formula  space group  case  theory  remark  result
IrAl  Pm3̄m, cubic  Ti atom occupying an Ir lattice site (Ti_Ir)  GGA-PBEsol  -  local magnetic moment of the Ti defect atom, positive when parallel to the cell's total moment 1.23 μ_B
SiIN(CH₃)₂* → N(CH₃)₂* + SiI* on Si-terminated tetragonal WSi₂(112)  -  -  optB88-vdW//rev-vdW-DF2  not checked against measurements  ΔE_rxn (species adsorbed separately) -0.09 eV
fluorinated β-Ga2O3(010), with 11.6 F per nm²  -  ligand transfer F* + HCl → Cl* + HF, which hands Cl to a top Ga atom (originally bonded to 3 F and 2 O), 1.37 nm² cell  ωB97M-V//r²SCAN+rVV10  not checked against measurements; the surface is metastable, as it has a lower form  energy of adsorption before the reaction step (negative if bound) -0.66 eV; ΔE_rxn (separated reactants → separated products) -0.39 eV; reaction energy before product desorption, relative to the separated reactants -1.41 eV; product desorption energy 1.02 eV
monoclinic (P21/c) HfO2 with Nd on 6.25% of the cation sites and compensating vacancies on 1.56% of the O sites  -  stress-free, one quasi-random Hf30Nd2O63 cell  r²SCAN+rVV10  -  effective number of nearest neighbors of Nd 6.2; mean bond length at Nd sites 2.315 Å; effective number of nearest neighbors of Hf 6.6; mean bond length at Hf sites 2.126 Å; effective number of nearest neighbors of O 3.4; mean bond length at O sites 2.133 Å
the reaction HI* + Cl* → HCl* + I* on Co(0001)  -  -  harmonic transition-state theory on optB88-vdW//rev-vdW-DF2  the same calculation in rev-vdW-DF2 missed its lab check on barriers  log10 k_fwd (s⁻¹ per site, unit coverages) at 200 °C 12.3; log10 k_fwd (s⁻¹ per site, unit coverages) at 300 °C 12.3; log10 k_fwd (s⁻¹ per site, unit coverages) at 400 °C 12.3; log₁₀(k_−1/s⁻¹), reverse step, per site with θ = 1 for each reacting adsorbate, T = 300 °C 8.7
gas-phase ion-pair formation e⁻ + Se(vinyl)Cl → Se(vinyl)⁺ (rearranged) + Cl⁻ + e⁻  -  -  r²SCAN-D4//ωB97X-D3(BJ)  not checked against measurements; a ground state's spin is unsure  E_th (thermochemical, 0 K) 7.46 eV
breakdown of CCHC already adsorbed on iridium (211) into CHC* and adsorbed C  -  -  harmonic transition-state theory on RPBE//rev-vdW-DF2  -  log10 of the forward rate constant in s⁻¹ at 200 °C 1.5; log10 of the forward rate constant in s⁻¹ at 300 °C 3.6; log10 of the forward rate constant in s⁻¹ at 400 °C 5.0; log₁₀(k_−1/s⁻¹), reverse step, per site with θ = 1 for each reacting adsorbate, T = 300 °C -0.8
Pca2_1 ZrO₂ (101) slab in vacuum (8 cation layers)  -  polar axis c, with 1 × (F⁻ added on the positive face and O replaced by F on the negative face) per 37 Å² cell  r²SCAN+rVV10  the same calculation in HSE06 missed its lab check; the k-mesh can miss a band edge  bulk-referenced ionization potential of the positively polarized surface 6.89 eV; bulk-referenced IP on the negative side of the polarization 7.56 eV
an isolated pair of neutral Y and Nb atoms  -  lowest electronic state found, spin-unrestricted  scalar-relativistic r²SCAN  -  spin-squared expectation value ⟨S²⟩ at 1.4 Å 1.01; spin-squared expectation value ⟨S²⟩ at 1.5 Å 1.01; spin-squared expectation value ⟨S²⟩ at 1.6 Å 1.01; spin-squared expectation value ⟨S²⟩ at 1.8 Å 1.01; spin-squared expectation value ⟨S²⟩ at 2 Å 2.05; spin-squared expectation value ⟨S²⟩ at 2.2 Å 2.17
otherwise bare GaN(101̄0)  -  reaction Ga(CH3)2* → GaCH3* + CH3* (decomposition of an adsorbed fragment; the group's CH3 moves to a surface Ga atom that is three or more bonds from its site, and its Ga atom bonds to a surface N atom that is two bonds from its site) at two bonded surface atoms (Ga-H and N-Ga(CH3)2), 1.32 nm² cell  RPBE//r²SCAN+rVV10  r2SCAN+rVV10 missed its lab check on barriers  activation energy barrier (E_a) 0.32 eV; energy barrier of the reverse step 0.52 eV
amorphous multicomponent oxide with In, Ga and Zn cations in a mole ratio of 1:3:6  -  In atom (bonded to 6 O; 3.81 Å from the defect) at an O vacancy (charge +2; the missing O was bonded to 2 Ga and 1 Zn; nearest metals Ga at 1.8 Å, Zn at 2.0 Å, Ga at 2.7 Å, Zn at 3.0 Å and Zn at 3.5 Å)  r2SCAN meta-GGA  not checked against measurements; a learned potential made the glass; includes a lasting rearrangement of the glass; without the cell's charged background, about 0.2 eV higher per unit of positive charge; with the core hole its sign may differ  In 1s XPS binding energy shift (initial-state approximation) referenced to the mean of all In sites in the defect-free film -0.02 eV; In 1s binding energy shift without final-state effects, relative to the same atom in the absence of the defect 0.04 eV
gas-phase DEA channel AlCl(OSiH₃) + e⁻ → AlCl + SiH₃O⁻  -  -  r²SCAN-D4//ωB97X-D3(BJ)  not checked against measurements  E_th (thermochemical, 0 K) 0.74 eV